Simulation summary

Si(100)-(2×1), with one F on each dimer atom, etch step (*Si)2SnF2 + HF(g) → (*Si)SnF3 + *SiH (HF breaking the Sn-Si back bond; once the site has reacted with 1 F2; Sn in place of the reacting Si atom), 1.18 nm² cell; RPBE//r²SCAN+rVV10 (remark: r2SCAN+rVV10 missed its lab check on barriers); energy barrier from the adsorbed reactants to the transition state 1.49 eV; transition-state energy relative to the separated reactants 1.50 eV; activation energy of the reverse reaction 1.28 eV
standard-density a-SiO2 network prepared by the bond-switch technique, reaction Si-O + H2O → Si-OH + H-O of one molecule with one Si-O bond, for the bond with the lowest-lying transition state identified; rev-vdW-DF2 on r²SCAN+rVV10 geometries (remark: barely checked against measurements; the glass is a bond-switching model; probably about 0.2 eV too low, to judge by coupled cluster on molecules; the attacked bond doesn't fully break); E_act with respect to the molecule's most favorable state next to the bond 0.84 eV
β-Si3N4(0001) terminated with 6.0 NH2 and 6.0 NH groups per nm², reaction N-H* + Si(nPr)(OMe)3 → N-Si(nPr)(OMe)2* + MeOH (first ligand exchange), 1.50 nm² supercell; rev-vdW-DF2//r²SCAN+rVV10 (remark: r2SCAN+rVV10 missed its lab check on barriers; a higher saddle may lie on the way); activation barrier from the adsorbed state 1.12 eV; transition-state energy relative to the separated reactants 0.43 eV; reverse activation barrier measured from the adsorbed final state 0.87 eV; overall energy barrier including desorption (largest rise from any state to a later one) 1.12 eV
uncovered monoclinic HfO2 (001), etch step *HfCl2 + HCl(g) → *HfCl2-Cl + H (on 1 O) (HCl splitting its H-Cl bond; once the site has reacted with 2 HCl), 1.06 nm² supercell; r²SCAN+rVV10 (remark: not checked against measurements; no saddle was found; the surface is metastable, as it has a lower form); energy barrier from the start of the reaction path 0.00 eV
otherwise H-covered Si(110), reaction I* + H* → HI(g) (recombinative desorption) at two bonded surface atoms (Ge-I and Ge-H), 1.25 nm² cell; HSE06-D3(BJ)//r²SCAN+rVV10 (remark: r2SCAN+rVV10 missed its lab check on barriers); forward activation energy 2.05 eV; reverse activation barrier measured from the adsorbed final state 0.03 eV; overall energy barrier including desorption (largest rise from any state to a later one) 2.56 eV